Task: estimate the DD-RSH-CAM result for Ta on Zr's site in HfZrO4 [Cmmm] (remark: spin-orbit coupling matters here, and is left out; less sure for a partly filled d or f shell; this method missed its lab check).
Answer: transition level above valence band (+1/0) 5.20 eV and transition level below conduction band (+1/0) 1.26 eV

Task: estimate the r²SCAN+rVV10 result for the reaction SnH4(g) → SnH3* + H* (dissociative adsorption) at two top atoms that surface each other across a trough (bare Si and bare Si) on otherwise H-passivated Si(110) surface (A = 1.25 nm² per surface cell).
Answer: length of the new Sn-Si bond in the product 2.59 Å and length of the new H-Si bond in the product 1.49 Å

Q: What does ωB97M-V/C-PCM//B3LYP-D4 give for the aqueous cleavage of the Si-O bond of SiH-O at a corner of the cage Si4O6, whose other corners bear H (a cluster model of hydrogen silsesquioxane) by HF (3 further explicit waters, etchant at 1 mol/L, associative path) (remark: this method missed its lab check)?
A: The Gibbs energy barrier at 25 °C (largest rise from the reactants or any minimum reached first) is 42.9 kJ/mol and the log10 of the Eyring rate per bond in s⁻¹ (25 °C, 1 mol/L of etchant) is 5.3.

Q: What does LC-ωPBE-D3(BJ)/SMD//B3LYP-D4 give for Si–O bond cleavage in the silicon oxynitride cluster model Si(NH2)(OH)2-OSiH3 by OH⁻ in aqueous solution (3 additional explicit H₂O, etchant at 1 mol L⁻¹, associative reaction path) (remark: this method missed its lab check; the change with temperature is unreliable)?
A: The log10 of the Eyring rate per bond in s⁻¹ (80 °C, 1 mol/L of etchant) is 4.6.

Q: What does r²SCAN-D4/SMD//B3LYP-D4 give for the aqueous cleavage of the In-O bond of In(OH)2(H2O)-OSn(OH)3 (a cluster model of an oxide of In, Ga, Zn or Sn, such as IGZO or ITO) by acid hydrolysis with H3O⁺ (with 3 extra water molecules treated explicitly, 1 mol L⁻¹ etchant, via hydrolysis) (remark: this method missed its lab check; the change with temperature is unreliable; the metal has fewer neighbors than in many solids, so may react far more easily than its film; the metal may hold too few waters; ωB97M-V's barriers on metals are below measured ones; forms with a further bridge, which can be much lower, were left out)?
A: The log10 of the Eyring rate per bond in s⁻¹ (80 °C, 1 mol/L of etchant) is 5.7 and the log10 of the Eyring rate per bond in s⁻¹ (160 °C, 1 mol/L of etchant) is 6.7.

Q: What does ωB97M-V//ωB97X-D3(BJ) give for the gas-phase dissociative electron attachment e⁻ + InMe2(SiH3) → InMe2⁻ + SiH3 (remark: not checked against measurements)?
A: The thermochemical threshold energy at 0 K is 1.48 eV.

Task: estimate the PBE0-D3(BJ)//ωB97X-D3(BJ) result for the gas-phase protolysis MoF6 + HCl → MoClF5 + HF (remark: the same calculation in ωB97M-V missed its lab check on activation energies; part of the path wasn't followed, so the barrier may be higher).
Answer: activation enthalpy at 298 K (from separated reactants, singlet path) 84.5 kJ/mol

Task: estimate the HSE06 ΔSCF on r²SCAN geometries result for the H_i-N_O associate in anatase (titanium dioxide) (charge 0, atom: O with 3 Ti at 1.89 to 2.01 Å, 3.0 Å from the defect) (remark: such values missed their lab check).
Answer: core-level O 1s binding-energy shift (relative to the perfect crystal) 0.10 eV

Task: estimate the r²SCAN+rVV10 result for Ba-substituted Pbca ZrO2 (antipolar orthorhombic), Ba/(all cations) = 3.12%, compensating O vacancy site fraction = 1.56% (on a (001) polar-phase template at +3% epitaxial strain, in its own energetically favored orientation, one Zr31BaO63 quasirandom configuration) (remark: not checked against measurements).
Answer: shortest edge of the pseudocubic cell 4.924 Å, middle edge of the pseudocubic cell 5.214 Å and longest edge of the pseudocubic cell 5.450 Å

Task: estimate the HSE06 hybrid DFT result for Os_Si in α-quartz silica (ground-state configuration in each charge state) (remark: the spin is unsure; not checked against measurements).
Answer: transition level above valence band (+1/0) 3.13 eV, pressure coefficient of the transition level's height above the valence band (+1/0) 19 meV/GPa and pressure coefficient of the transition level's depth below the conduction band (+1/0) 86 meV/GPa

Task: estimate the r²SCAN+rVV10 + harmonic transition-state theory on rescaled rev-vdW-DF2 geometries and vibrations result for migration of atomic hydrogen out toward the stepped (10-15) face of ruthenium (1.0 H/nm², subsurface (≤ 2.15 Å deep) → surface, most stable site of each, w/o tunneling).
Answer: log10 of the rate constant in s⁻¹ (200 °C) 9.7, log10 of the rate constant in s⁻¹ (300 °C) 10.3 and log10 of the rate constant in s⁻¹ (400 °C) 10.7

Q: What does RPBE//rev-vdW-DF2 give for BHOC(CH3)(CHC(CH3)(O)) adsorbed on the Mo (110) facet (remark: the same calculation in rev-vdW-DF2 missed its lab check)?
A: The formation energy (against BH3(g), H2O(g), CH4(g) and H2(g)) is 3.59 eV.

Task: estimate the ωB97M-V//ωB97X-D3(BJ) result for the gas-phase dissociation SiCl3(Me-amd)⁻ → SiCl2(Me-amd)⁻ (rearranged) + Cl (Me-amd: N,N'-dimethylacetamidinato) (remark: not checked against measurements).
Answer: dissociation energy at 0 K 2.74 eV

Task: estimate the HISS result for a Ge3≡Ge• dangling bond near the SiO2/Ge(001) interface (0.7 Å into the Ge from interface 1, total charge +1, reaction: Ge-H + H in a bond of the channel → bare Ge + H2) (remark: one path at one site in one model; not checked against measurements).
Answer: energy of the initial state relative to the neutral dangling bond alone, H2 in the gas and a hole at the valence edge of Ge 0.10 eV, energy of the transition state relative to the neutral dangling bond alone, H2 in the gas and a hole at the valence edge of Ge 1.09 eV and energy of the final state relative to the neutral dangling bond alone, H2 in the gas and a hole at the valence edge of Ge 0.25 eV

Task: estimate the LAK ΔSCF on r²SCAN geometries result for an O atom (neighbours In at 2.18 Å (which has 5 O), In at 2.19 Å (5 O), In at 2.21 Å (5 O), In at 2.24 Å (6 O); 2.32 Å from the defect) at interstitial H (charge -1; as H on metal; nearest metals In at 1.7 Å, In at 2.0 Å, In at 3.0 Å, In at 3.1 Å and In at 3.1 Å) in amorphous form of In2O3 (remark: not checked against measurements; a learned potential made the glass; usually not the lowest form at this charge; includes a lasting rearrangement of the glass; without the cell's charged background, about 0.2 eV higher per unit of positive charge).
Answer: core-level O 1s binding-energy shift (relative to its element's mean in the defect-free film) -0.22 eV

Q: What does HSE06 hybrid DFT give for O_C in 4H-silicon carbide (C_h site, net magnetic moment 0 μB when the charge is +2 and 1 μB when it is +1) (remark: other motions may carry the capture; the carrier moves to other atoms on the way, and a lower barrier may exist; such barriers missed their lab check, and real ones can be far lower)?
A: The Marcus capture barrier (electron capture at charge +2) is 0.10 eV.